Q: What does r2SCAN with semicore states give for an O atom (bonded to 1 In, 1 Ga and 2 Zn at 1.94 to 2.22 Å) in amorphous InGaZnO4 of low density (5.53 g/cm³) (defect-free, quenched sample 1) (remark: such values missed their lab check; a learned potential made the glass)?
A: The quadrupole coupling C_Q of ¹⁷O is -0.83 MHz.

Q: What does LAK on r2SCAN geometries give for an O atom (bonded to 3 In and 1 Zn; 2.77 Å from the defect) at an O vacancy (charge +2; the missing O was bonded to 3 In and 2 Zn; nearest metals In at 2.5 Å, In at 2.5 Å, Zn at 2.5 Å, In at 2.6 Å and Zn at 2.7 Å) in amorphous indium-zinc oxide (1:5 In:Zn) (remark: such values missed their lab check; a learned potential made the glass)?
A: The quadrupole coupling C_Q of ¹⁷O is 4.39 MHz.

Task: estimate the LAK on r2SCAN geometries result for an O atom (bonded to 3 In and 1 Zn at 1.93 to 2.26 Å) in amorphous In-Ga-Zn oxide (In:Ga:Zn = 5:1:3) (defect-free, quenched sample 4) (remark: such values missed their lab check; a learned potential made the glass).
Answer: quadrupole coupling C_Q of ¹⁷O 2.36 MHz

Q: What does LAK on r2SCAN geometries give for an O atom (bonded to 2 Ga and 1 Zn at 1.85 to 1.95 Å) (the higher in coupling of 2 such) in amorphous gallium-zinc oxide (1:1 Ga:Zn) (defect-free, quenched sample 1) (remark: such values missed their lab check; a learned potential made the glass)?
A: The quadrupole coupling C_Q of ¹⁷O is 3.78 MHz.

Q: What does LAK on r2SCAN geometries give for an O atom (bonded to 3 Ga; 3.82 Å from the defect) at interstitial H (charge -1; as H on metal; nearest metals Ga at 1.6 Å, Ga at 2.6 Å, Ga at 3.1 Å, Ga at 3.2 Å and Ga at 3.3 Å) in amorphous indium-gallium oxide (1:5 In:Ga) (remark: such values missed their lab check; a learned potential made the glass; usually not the lowest form at this charge)?
A: The quadrupole coupling C_Q of ¹⁷O is 5.71 MHz.

Q: What does r2SCAN with semicore states give for an O atom (bonded to 3 In and 1 Zn at 2.03 to 2.27 Å) in amorphous indium-zinc oxide (1:1 In:Zn) (defect-free, quenched sample 1) (remark: such values missed their lab check; a learned potential made the glass)?
A: The quadrupole coupling C_Q of ¹⁷O is -2.11 MHz.

Q: What does r2SCAN meta-GGA give for an O atom (bonded to 2 In and 1 Ga; 3.18 Å from the defect) at an O vacancy (charge 0; the missing O was bonded to 3 In; nearest metals In at 1.4 Å, In at 2.1 Å, In at 2.2 Å, In at 3.2 Å and In at 3.6 Å) in amorphous phase of In-Ga-Zn-O with 10:1:1 cation stoichiometry (remark: such values missed their lab check; a learned potential made the glass)?
A: The quadrupole coupling C_Q of ¹⁷O is 4.30 MHz and the field-gradient asymmetry η is 0.52.

Task: estimate the LAK on r2SCAN geometries result for an O atom (of a hydroxyl; neighbours Ga at 2.05 Å (which has 6 O), In at 2.26 Å (5 O), In at 2.54 Å (5 O); H at 0.984 Å; 0.98 Å from the defect) at interstitial H (charge +1; as a hydroxyl; nearest metals Ga at 2.4 Å, In at 2.6 Å, Zn at 2.6 Å, Ga at 2.8 Å and In at 3.1 Å) in amorphous phase of In-Ga-Zn-O with 3:2:1 cation stoichiometry (remark: such values missed their lab check; a learned potential made the glass).
Answer: quadrupole coupling C_Q of ¹⁷O -5.52 MHz and field-gradient asymmetry η 0.53

Q: What does HSE06 on r2SCAN geometries give for an O atom (bonded to 2 In and 1 Zn; to 3 In and 1 Zn without the defect; 2.73 Å from the defect) at an O vacancy holding one H (charge -1; as H on metal; the missing O was bonded to 3 In; nearest metals In at 1.5 Å, In at 2.2 Å, Ga at 2.5 Å, In at 2.7 Å and In at 3.5 Å) in amorphous In-Ga-Zn oxide (In:Ga:Zn = 3:1:2) (remark: such values missed their lab check; a learned potential made the glass; it may ionize in a larger cell; metals trap two of the electrons, and in HSE06 such forms are almost never as stable as charge +1; includes a lasting rearrangement of the glass)?
A: The quadrupole coupling C_Q of ¹⁷O is 1.59 MHz.

Task: estimate the r2SCAN meta-GGA result for an O atom (bonded to 1 Ga and 2 Zn; 3.70 Å from the defect) at an O vacancy holding two H (charge +2; as one H on metal and a hydroxyl; the missing O was bonded to 1 In, 1 Ga and 2 Zn; nearest metals In at 2.0 Å, Zn at 2.2 Å, Zn at 2.4 Å, Ga at 2.6 Å and Zn at 3.5 Å) in amorphous In-Ga-Zn oxide (In:Ga:Zn = 1:1:2) (remark: such values missed their lab check; a learned potential made the glass; includes a lasting rearrangement of the glass).
Answer: quadrupole coupling C_Q of ¹⁷O 4.06 MHz and field-gradient asymmetry η 0.87

Task: estimate the LAK on r2SCAN geometries result for an O atom (bonded to 2 Ga and 1 Zn; 2.43 Å from the defect) at an O vacancy holding one H (charge -1; as H on metal; the missing O was bonded to 2 In, 1 Ga and 1 Zn; nearest metals In at 2.0 Å, In at 2.2 Å, Ga at 2.2 Å, Zn at 2.3 Å and Ga at 3.5 Å) in amorphous In-Ga-Zn oxide (In:Ga:Zn = 1:3:2) (remark: such values missed their lab check; a learned potential made the glass; metals trap two of the electrons, and in HSE06 such forms are almost never as stable as charge +1).
Answer: quadrupole coupling C_Q of ¹⁷O 4.74 MHz

Q: What does r2SCAN with semicore states give for an O atom (bonded to 1 In and 2 Zn at 1.86 to 2.10 Å) in amorphous indium-zinc oxide (2:1 In:Zn) (defect-free, quenched sample 2) (remark: such values missed their lab check; a learned potential made the glass)?
A: The quadrupole coupling C_Q of ¹⁷O is 4.50 MHz.

Task: estimate the r2SCAN meta-GGA result for an O atom (bonded to 2 In and 1 Ga; 2.92 Å from the defect) at an O vacancy (charge 0; the missing O was bonded to 2 In and 1 Ga; nearest metals In at 1.7 Å, In at 1.7 Å, Ga at 2.6 Å, Ga at 3.1 Å and Ga at 3.3 Å) in amorphous indium-gallium oxide (2:1 In:Ga) (remark: such values missed their lab check; a learned potential made the glass; it may ionize in a larger cell).
Answer: quadrupole coupling C_Q of ¹⁷O 5.20 MHz and field-gradient asymmetry η 0.21

Q: What does LAK on r2SCAN geometries give for an O atom (bonded to 1 In and 3 Zn; 3.09 Å from the defect) at interstitial H (charge -1; as H on metal; nearest metals Zn at 1.6 Å, Zn at 1.9 Å, In at 2.9 Å, Zn at 3.0 Å and Zn at 3.0 Å) in amorphous indium-zinc oxide (1:3 In:Zn) (remark: such values missed their lab check; a learned potential made the glass; usually not the lowest form at this charge)?
A: The quadrupole coupling C_Q of ¹⁷O is 3.19 MHz.

Task: estimate the LAK on r2SCAN geometries result for an O atom (bonded to 4 In; 2.77 Å from the defect) at interstitial H (charge +1; as a hydroxyl; nearest metals In at 2.5 Å, In at 2.7 Å, In at 2.8 Å, In at 2.8 Å and In at 2.9 Å) in amorphous In-Zn oxide (In:Zn = 5:1) (remark: such values missed their lab check; a learned potential made the glass).
Answer: quadrupole coupling C_Q of ¹⁷O -1.88 MHz

Task: estimate the r2SCAN meta-GGA result for an O atom (bonded to 4 In and 1 Ga at 1.93 to 2.49 Å) in amorphous In-Ga-Zn oxide (In:Ga:Zn = 2:2:1) (defect-free, quenched sample 2) (remark: such values missed their lab check; a learned potential made the glass).
Answer: quadrupole coupling C_Q of ¹⁷O 1.68 MHz and field-gradient asymmetry η 0.65